Simulation summary

Crystal & Symmetry & Case & Theory & Remark & Result \\
\hline
SiCl2F2 adsorbed on the Co/Si-terminated CoSi2(110) surface & - & - & rev-vdW-DF2 & this method missed its lab check on binding energies & Gibbs adsorption energy within the harmonic approximation at 200 °C and 10 Pa 0.86 eV; Gibbs adsorption energy within the harmonic approximation at 300 °C and 10 Pa 1.09 eV; Gibbs adsorption energy within the harmonic approximation at 400 °C and 10 Pa 1.33 eV \\
Ta2N & P-31m, no. 162 & Y dissolved, element-rich limits at μi = μi(pure element) or where a vacancy formation energy reaches zero, other compounds neglected & optB86b-vdW on r2SCAN geometries & the same calculation in r2SCAN missed its lab check & activation energy for Ta-vacancy-mediated diffusion at equilibrium under Ta-rich conditions, referenced to the most stable site 6.15 eV; equilibrium activation energy Q for diffusion via Ta vacancies in the N-rich limit, measured from its lowest-energy site 4.60 eV \\
monoclinic HfO2 & P2_1/c, no. 14 & Sn-H pair (Sn_Hf–H_i), total spin moment of 1 μB in the 0 charge state and 0 μB in the -1 charge state, with a metastable structure in the 0 charge state & DD-r2SCAN & one charge is never the lowest (negative U); it has rearranged away from the named sites; one vibration describes it poorly; such values missed their lab check & Huang–Rhys S of the final charge state 0 after a vertical transition at the geometry of charge state -1 50; effective phonon frequency ħΩ for charge state 0 in the 0/-1 configuration coordinate diagram 31 meV; Huang–Rhys S of the final charge state -1 after a vertical transition at the geometry of charge state 0 47; effective phonon frequency ħΩ for charge state -1 in the 0/-1 configuration coordinate diagram 39 meV; spectral width of the emission at T = 0 K (e⁻ capture, initial q = 0) 0.58 eV \\
InGaZnO4 & P2/m & Tc on Ga's site, Ga and Zn ordered in rows, charge +1, spin 3/2, about Cs symmetry, nucleus: O with 1 Tc at 1.89 Å and 2 Zn at 2.02 Å, 1.89 Å from the atom with the most spin & r2SCAN on HSE06 geometries & in a test radical the isotropic part was over 25% off the all-electron value & isotropic hyperfine parameter a for ¹⁷O -7.25 MHz; electron–nuclear dipolar coupling constant T for ¹⁷O (A∥ = A_iso + 2T) 5.32 MHz \\
step H2* + F* → HF* + H* on Rh(111) with a preadsorbed F coverage of 11.9 nm⁻² & - & cell cross-section 1.01 nm^2 & rev-vdW-DF2 & this method missed its lab check on clean surfaces' barriers; it binds differently on the clean surface & transition-state destabilisation relative to the clean surface, both energies referenced to the gas (positive = less stable) 1.58 eV \\
aqueous cleavage of the Si-O bond of Si(OH)3-OH by water (helped by H2PO4⁻) & - & explicit solvation by 3 further H2O, 1 mol dm⁻³ etchant, by an associative mechanism & ωB97M-V/C-PCM//B3LYP-D4 & this method missed its lab check & relative Gibbs energy of the pre-reactive complex (25 °C, separated reactants as zero) -5.9 kJ mol⁻¹; relative Gibbs energy of intermediate 1 (adduct, 25 °C, separated reactants = 0) 48.4 kJ mol⁻¹; Gibbs energy ΔG of transition state 2 (transfer of hydrogen) relative to the infinitely separated reactants at 25 °C 53.4 kJ mol⁻¹; second-intermediate free energy referenced to the free reactants (adduct, 25 °C) 45.5 kJ mol⁻¹; Gibbs free energy of TS3 (Si-O bond cleavage) relative to the separated reactants at 25 °C 53.7 kJ mol⁻¹; ΔG(separated reactants → product complex) at 25 °C 5.9 kJ mol⁻¹ \\
aqueous ScF2(H2O)-OSc(OH)2(H2O) + OH⁻ reaction (Sc–O cleavage, Sc2O3 cluster model) & - & with 3 extra water molecules treated explicitly, 1 mol L⁻¹ etchant, via hydrolysis & ωB97M-V/SMD//B3LYP-D4 & this method missed its lab check; includes the metal's uptake of water; the metal may hold too few waters; forms with a further bridge, which can be much lower, were left out & electronic energy of the transition state relative to the separated reactants (Sc-O breaks and H transfer) -142.2 kJ/mol \\
CO2 adsorbed on Al-terminated RuAl(100) precovered with 11.2 CO per nm² & - & 1.07 nm² cell & RPBE//rev-vdW-DF2 & the same calculation in rev-vdW-DF2 missed its lab check on clean surfaces; an adsorbed state may be short-lived; it binds differently on the clean surface & change in adsorption energy relative to the clean surface (positive = weaker binding) 0.93 eV \\
hexagonal La2O3 & P-3m1 & Al on La's site next to interstitial H, charge -1, atom: Al with 4 O at 1.78 to 1.82 Å, part of the defect & r2SCAN ΔSCF & such values missed their lab check, which had only other elements & Al 2p core-level binding energy shift relative to substitutional Al on the La site in charge state 0 -0.10 eV; initial-state term of ΔEB(Al 2p) (reference: Al on the La site, defect charge 0) -0.10 eV; final-state component of the Al 2p CLS (vs. Al_La with q = 0) 0.00 eV \\
amorphous Ni72Al18C10 (a-Ni72Al18C10) & - & MQ structure, ferromagnetic initial magnetization & PBEsol & some light atoms bonded to each other; a learned potential made the glass & mean magnitude of the local magnetic moments 0.00 μB; maximum atomic magnetic moment magnitude 0.00 μB \\
α-Al2O3 & R-3c, no. 167 & Ge-Zn pair (Ge_Al–Zn_Al), q = 0 & r²SCAN & - & mean Bader charge per atom for 3 O atoms lying 1.5 Å from the defect center -1.52 e; mean Bader charge per atom for 3 O atoms lying 2.7 Å from the defect center -1.59 e; mean Bader charge per atom for 2 Al atoms lying 2.8 Å from the defect center 2.53 e; mean Bader charge per atom for 3 O atoms lying 2.9 Å from the defect center -1.55 e; mean Bader charge per atom for 3 Al atoms lying 3.0 Å from the defect center 2.52 e; mean Bader charge per atom for 2 O atoms lying 4.6 Å from the defect center -1.68 e \\
Ru(0001) surface with a monolayer of hydrogen adsorbed at fcc hollow sites & - & surface Ru atom (bonded to 2 H and 9 Ru; level with the adsorbate-free surface's top heavy atom; one of 3 alike) beside reacted Hf(NEt2)4 (turned into C16H41HfN4 (with H from the slab, with no bond to the surface)), surface concentration Γ = 0.63 nm⁻² & PBEsol ΔSCF on r2SCAN+rVV10 geometries & its lab check passed, but had no case like this; other products may be lower & Ru 3d5/2 binding energy (referenced to the Fermi level, calibrated to one measured line) 279.72 eV; ΔEB(Ru 3d5/2) relative to the substrate line -0.27 eV \\
Cu atom dissolved interstitially in amorphous La2Si2O7 & - & q = +1, mean over supercells & PBEsol on r2SCAN geometries & not checked against measurements; a learned potential made the glass & ΔE‡ for 10 Å migration from the lowest-energy site 1.24 eV \\
InAlP2 & P-4m2, no. 115 & Nb-for-Al substitution & DD-RSH-CAM & less sure for a partly filled d or f shell; a charge may not be stable & (+2/+1) level relative to the valence band maximum 0.23 eV; (+2/+1) level's depth below the conduction band minimum 2.14 eV \\
aqueous conversion of [Ni(C3H4N2)2(OH)(H2O)3]⁺ (octahedral, triplet, ligand bound by 2 ring N, protonated at ring N ×2) to [Ni(C3H4N2)2(OH)(H2O)]⁺ (square planar, singlet, ligand bound by 2 ring N, protonated at ring N ×2) & - & balanced by liquid water; ligand, in any protonation state: imidazole & PBE0-D3(BJ)/SMD//B3LYP-D4 with no outer waters & not checked against measurements & standard Gibbs free energy change at 25 °C 44.3 kJ mol⁻¹ \\
silicon (Si) on one Ti site 0.8 Å below the Si/Ti-terminated TiSi(210) surface & - & a > c > b & r2SCAN+rVV10 on rescaled rev-vdW-DF2 geometries & the same calculation in rev-vdW-DF2 missed its lab check on pure metals & E_f(Si_Ti) with respect to solid Si and Ti 3.14 eV; E_seg (vs. equivalent site 5.1 Å deep, negative when this site is preferred) -1.17 eV \\
perovskite-type BaZrO3 in which aluminum replaces 1 of the zirconium atoms and fluorine replaces 1 of the oxygen atoms in 8 formula units & - & most stable configuration found, fully relaxed, P4 symmetry, pseudocubic a ≤ b ≤ c & r2SCAN+rVV10 & not checked against measurements; its symmetry isn't settled; includes local shifts around the defects & mean polar off-centring of zirconium along the a axis 0.000 Å; mean Zr polar displacement along the b axis 0.000 Å; avg. Zr polar shift ∥ c 0.037 Å; polarization P from ionic displacements and formal charges 2.6 μC cm⁻² \\
CH3N(CH3)CH2CH* → N(CH3)2* + CH2CH* on the Ni/Si-terminated NiSi(010) surface (b < a < c) & - & - & r2SCAN+rVV10//rev-vdW-DF2 & not checked against measurements & reaction energy for separately adsorbed reactants and products -0.57 eV \\
Si(100)-(2×1), with one F on each dimer atom & - & one impact of a neutral 50 eV Ar atom, incident along the normal, aimed at a point 0.1 Å from the middle of the widest gap between the top atoms, on a line that passes 1.89 Å from Si 1.2 Å below the top and 0.15 Å from Si 2.5 Å below the top, slab at 0 K, depths below the host's highest atom, negative above it & r2SCAN molecular dynamics & one trajectory, not a mean & nearest-neighbor distance of the projectile at t = 26.2 fs 1.97 Å; nearest-neighbor distance of the projectile at t = 31.1 fs 1.44 Å; nearest-neighbor distance of the projectile at t = 32.3 fs 1.38 Å; nearest-neighbor distance of the projectile at t = 84.7 fs 2.97 Å; nearest-neighbor distance of the projectile at t = 209.9 fs 2.46 Å; nearest-neighbor distance of the projectile at t = 377.9 fs 3.08 Å \\
reaction Ir(C2H4)2(Cp)* + O* → Ir(C2H4)2* + cyclo[CH(O)CHCHCHCH]* on Ir(211) & - & - & r2SCAN+rVV10//rev-vdW-DF2 & the same calculation in rev-vdW-DF2 missed its lab check; an adsorbate's ring lies on the surface, and has nearly left its metal; the barrier may be far too high, as the path may not begin at the reactant's lowest pose; only an estimate, as no saddle converged & activation barrier with respect to the separately adsorbed reactants 2.62 eV \\
complex of one nitrogen vacancy and 2 hydrogen atoms near the interface of SiO2 on the polar surfaces of GaN & - & 1.3 Å inside GaN from interface 1, SiO2/GaN on the (0001) Ga face & TASK & one site in one model; one charge is only metastable; the defect moves or rebonds away from this site; includes a wider rearrangement of the stack; its depth differs with its charge; the same calculation in HSE06 missed its lab check & (+1/0) charge transition level above the VBM of GaN 3.25 eV \\
the reaction HCOOH* → COOH* + H* on Mo(110) precovered with 1.7 C6H6 per nm² & - & 1.75 nm² cell & harmonic transition-state theory on optB88-vdW//rev-vdW-DF2 & the same calculation in rev-vdW-DF2 missed its lab check on clean surfaces' barriers; the barrier may be too high, as the path starts above the reactants' lowest state; any barrier to entering the layer is left out & log10(reaction probability per collision from the gas) at 300 °C, site blocking by the layer ignored 0.0 \\
EtSH adsorbed on GaN(10-10), with one OH on each top Ga and one H on each top N & - & associative (non-dissociative) adsorption at 1.01 nm⁻² & r2SCAN+rVV10 & - & substrate deformation energy E_def,sub 0.09 eV; ΔE_def of the adsorbate 0.04 eV; E_int between the deformed adsorbate and surface -0.67 eV; E_ads,nl (nonlocal dispersion part of the adsorption energy) -0.29 eV \\
amorphous indium gallium zinc oxide with an atomic ratio of In:Ga:Zn = 5:1:6 & - & In atom (neighbours O at 2.06, 2.06, 2.07 and 2.07 Å; nearest metal Zn at 3.03 Å; 2.27 Å from the defect) at an O vacancy (charge +1; the missing O was bonded to 2 In and 2 Zn; nearest metals Zn at 2.1 Å, In at 2.1 Å, Zn at 2.2 Å, In at 2.3 Å and Ga at 3.7 Å) & r²SCAN & a learned potential made the glass; the structure isn't a minimum in HSE06; it may ionize in a larger cell; this form is never the stable one in HSE06 & spin-up minus spin-down s-electron count in the atomic PAW sphere 0.010 electrons; on-site p spin magnetisation within the PAW radius 0.003 electrons; nd↑ − nd↓ in the atom's PAW sphere 0.003 electrons \\
amorphous indium gallium zinc oxide with an atomic ratio of In:Ga:Zn = 10:1:1 & - & In atom (bonded to 5 O and 1 H; to 5 O without the defect; 2.13 Å from the defect) at an O vacancy holding one H (charge -1; as H on metal; the missing O was bonded to 3 In and 1 Ga; nearest metals In at 1.8 Å, Ga at 1.9 Å, In at 2.4 Å, In at 2.8 Å and In at 3.4 Å) & HSE06 on r2SCAN geometries & such values missed their lab check, which had only other elements; a learned potential made the glass; it may ionize in a larger cell; metals trap two of the electrons, and in HSE06 such forms are almost never as stable as charge +1 & C_Q (e²qQ/h) of ¹¹⁵In -313 MHz \\
bixbyite Y2O3 & - & Cu-for-Y substitution, charge +2, spin 1, on the Y site with 6 O at a mean 2.28 Å, about C1 symmetry, nucleus: Cu with 4 O at 1.85 to 1.90 Å, part of the defect, 3.05 Å from the atom with the most spin & r2SCAN on HSE06 geometries & a lower, rearranged state exists & atomic spin population (Voronoi partitioning) 0.023 electrons \\
unfunctionalized (10-10) face of ZnO in the wurtzite structure & - & surface Zn atom (bonded to 3 O, and to N of the adsorbate; 0.3 Å above the adsorbate-free surface's top heavy atom) beside the adsorbed product of the step SiH3* → SiH2* + H* (earlier: SiH3(NiPr2) dissociates at its bond to NiPr2), surface concentration Γ = 0.75 nm⁻² & PBEsol ΔSCF on r2SCAN+rVV10 geometries & its lab check passed, but had no case like this; its calibration, in a metal, may not carry over; the product may have lower forms & Zn 2p3/2 binding energy (referenced to the vacuum level of the adsorbate-free surface, calibrated to one measured line) 1026.77 eV \\
reaction Ti(N(CH3)2)2* → Ti(CH3NCH2)(N(CH3)2)* + H* on Si/Ti-terminated Ti5Si3(0001) & - & - & r2SCAN+rVV10//rev-vdW-DF2 & this method puts whole depositions too far uphill; run without spin, with rev-vdW-DF2's change with spin added; the program warned about an electronic state & reaction energy for separately adsorbed reactants and products -1.79 eV \\
c-BN & - & N-on-B antisite, M_tot = 0 μ_B at q = +2, M_tot = 1 μ_B at q = +1 & DD-r2SCAN & - & (+2/+1) level relative to the valence band maximum 1.73 eV; (+2/+1) level's depth below the conduction band minimum 4.95 eV \\
amorphous indium gallium zinc oxide with an atomic ratio of In:Ga:Zn = 3:1:2 & - & O atom (of a hydroxyl; neighbours Ga at 1.86 Å (which has 5 O), In at 2.11 Å (6 O); H at 1.015 Å; 1.01 Å from the defect) at interstitial H (charge +1; as a hydroxyl; nearest metals Ga at 2.3 Å, In at 2.7 Å, In at 2.7 Å, In at 2.9 Å and In at 2.9 Å) & r²SCAN & not checked against measurements; a learned potential made the glass; includes a lasting rearrangement of the glass; without the cell's charged background, about 0.2 eV higher per unit of positive charge; with the core hole its sign may differ & initial-state chemical shift of the O 1s binding energy from its mean in the defect-free film 0.02 eV; initial-state O 1s core-level binding energy shift relative to the same atom in the defect-free structure 0.50 eV \\
aqueous reaction Si(OH)3-NH2 + HF2⁻ (Si–N scission, SiN_x cluster model) & - & no further explicit waters, etchant at 1 mol/L, associative path & ωB97M-V/SMD//B3LYP-D4 & this method missed its lab check; with so few waters the separated reactants lie too high, so the etchant seems too reactive & electronic energy of the pre-reaction complex with respect to the separated reactants -45.8 kJ mol⁻¹; electronic energy of the first transition state (Si-F bond formation) relative to the separated reactants -10.0 kJ mol⁻¹; electronic energy ΔE of the first intermediate (an adduct) with the separated reactants as zero -38.4 kJ mol⁻¹; ΔE_elec of the H-transfer transition state TS2 vs. separated reactants -7.3 kJ mol⁻¹; relative electronic energy of the second intermediate (adduct, separated reactants set to zero) -79.8 kJ mol⁻¹; electronic energy of the third transition state (Si–N bond breaking) with respect to the separated reactants -56.8 kJ mol⁻¹ \\
monoclinic ZrO2 & P2_1/c, no. 14 & Sc-for-Zr substitution, total spin moment of 2 μB in the +1 charge state and 1 μB in the 0 charge state, with a metastable structure in the 0 charge state & HSE06 & the same atoms are lower as another defect; the host itself traps this carrier about as well & (+1/0) level relative to the valence band maximum 0.44 eV; (+1/0) level's depth below the conduction band minimum 4.85 eV \\